Relaxed structures from a DFT study of C on O's site next to Mg on Zr's site in ZrO2 (P21/c); on the O site with 3 Zr at a mean 2.09 Å

They can include metastable forms, forms that only their symmetry keeps from distorting, and reference structures, such as a clean host or a free molecule. Many lattices were held, and may come from another functional. Learned potentials proposed many of the starting structures, and made any amorphous part.

A supercell with the defect (1 C, 1 Mg, 95 O and 47 Zr atoms, charge -1, net moment 1 μB), relaxed in HSE06:
144
Lattice="-4.2917 -10.4497 -5.2508 4.2917 -10.4497 5.2508 -11.1685 5.2249 5.2802" pbc="T T T"
Zr -3.429 -10.291 -3.736
O -4.963 -9.109 -2.749
O -4.491 -6.556 -2.483
O -4.455 -11.733 -2.417
O -7.724 -9.638 -1.912
O -2.564 -4.183 -1.855
O -2.562 -14.745 -1.841
O -2.611 -9.531 -1.846
Zr -5.988 -10.659 -1.49
Zr -6.079 -5.446 -1.519
Zr -8.935 -8.126 -1.151
Zr -3.817 -13.281 -1.113
Zr -3.799 -8.052 -1.103
O -2.097 -17.349 -0.77
O -7.227 -12.169 -0.844
O -2.102 -12.149 -0.77
O -7.251 -6.969 -0.807
O -12.419 -6.933 -0.759
O -2.125 -6.9 -0.766
O -0.229 -19.6 -0.103
O -5.382 -14.39 -0.103
O -0.216 -14.385 -0.118
O -10.516 -9.188 -0.125
O -5.366 -9.197 -0.126
O -0.225 -9.181 -0.124
O -10.575 -3.97 -0.101
O -5.404 -3.958 -0.126
O -0.189 -4.001 -0.129
O -10.073 -6.515 0.136
O -4.94 -6.497 0.144
C -2.604 -0.824 0.095
O -4.934 -11.716 0.166
O -8.168 -8.788 0.737
O -3.042 -3.539 0.731
O -3.046 -13.956 0.794
O -3.046 -8.742 0.788
O -8.235 -3.563 0.778
O -13.366 -3.529 0.817
Zr -1.339 -18.038 1.111
Zr -6.498 -12.843 1.107
Zr -1.344 -12.836 1.119
Zr -11.644 -7.618 1.119
Zr -6.502 -7.611 1.113
Zr -1.329 -7.622 1.117
Mg -1.225 -2.643 1.118
Zr -11.679 -2.391 1.141
Zr -6.572 -2.415 1.144
Zr -4.18 0.16 1.398
Zr -4.247 -15.444 1.53
Zr 0.91 -15.42 1.54
Zr -9.395 -10.229 1.53
Zr -4.246 -10.224 1.544
Zr -9.429 -5.022 1.54
Zr -4.209 -4.98 1.52
Zr 0.913 -4.999 1.536
O -2.412 -1.01 1.47
Zr 0.907 -10.231 1.562
O -2.516 -16.524 1.84
O -7.702 -11.359 1.85
O -2.552 -11.358 1.857
O -7.725 -6.175 1.871
O -12.853 -6.136 1.865
O -2.53 -6.137 1.855
O -7.74 -0.93 1.881
O -5.825 -14.332 2.509
O -0.66 -14.325 2.522
O -10.947 -9.106 2.515
O -5.817 -9.106 2.504
O -0.652 -9.13 2.491
O -10.968 -3.882 2.529
O -5.813 -3.9 2.51
O -5.817 1.336 2.492
O -0.602 -3.928 2.558
O -5.347 -17.028 2.758
O -10.499 -11.793 2.772
O -5.386 -11.789 2.771
O -0.221 -11.779 2.808
O -10.524 -6.563 2.785
O -5.38 -6.572 2.778
O -0.198 -6.588 2.762
O -5.362 -1.36 2.76
O -10.534 -1.336 2.791
O 1.748 -9.421 3.33
O -8.621 -14.768 3.432
O -3.5 -14.781 3.428
O -8.604 -9.499 3.399
O -3.492 -9.538 3.42
O -8.611 -4.298 3.39
O -3.473 -4.323 3.414
O -8.63 0.908 3.428
Zr -6.92 -15.919 3.746
Zr -6.93 -10.663 3.747
Zr -6.923 -5.441 3.745
Zr -1.752 -5.433 3.731
Zr -6.917 -0.217 3.728
Zr -12.062 -10.669 3.756
Zr -1.811 -10.69 3.755
Zr -12.093 -5.445 3.762
Zr -12.076 -0.207 3.777
Zr -4.67 -2.83 4.146
Zr -9.824 -13.285 4.185
Zr -4.72 -13.293 4.162
Zr 0.428 -13.275 4.244
Zr -9.829 -8.051 4.184
Zr 0.499 -8.057 4.158
Zr -4.677 -8.046 4.172
Zr -9.826 -2.844 4.175
Zr -9.851 2.401 4.194
O -3.073 -12.153 4.474
O -8.142 -12.139 4.497
O -2.974 -6.935 4.478
O -8.129 -1.705 4.501
O -8.172 -6.854 4.57
O -6.248 -9.172 5.146
O -1.082 -9.185 5.092
O -6.231 -3.961 5.142
O -0.851 -11.78 5.402
O -10.928 -11.693 5.412
O -5.821 -11.723 5.41
O -10.943 -6.497 5.433
O -5.803 -6.498 5.411
O -0.645 -6.474 5.381
O -10.937 -1.3 5.424
O -5.788 -1.278 5.391
O -10.973 3.931 5.356
O -9.029 -8.777 6.024
O -9.012 -3.603 6.013
O -3.907 -3.507 6.044
O -3.903 -8.753 6.051
O 1.204 -8.605 6.093
O -9.039 1.698 6.062
Zr -7.365 -7.605 6.409
Zr -2.186 -7.628 6.362
Zr -7.354 -2.397 6.375
Zr -5.121 -10.218 6.804
Zr -5.101 -5.005 6.805
O -8.582 -11.351 7.148
O -3.398 -6.138 7.108
O -8.556 -0.935 7.131
O -8.666 -6.298 7.355
O -6.675 -9.1 7.778
O -6.669 -3.891 7.79
O -6.225 -6.556 8.022
Zr -7.784 -5.42 9.084
